[PBEsol] Fe2AlB2 MAB phase(100) surface, 5.8 Å film: mean density of states in a window of roughly ±0.2 eV centred on EF = 0.791 states/eV per atom, spin polarization near EF = -18.09 %, maximum spin magnetic moment on a single atom = 1.115 μ_B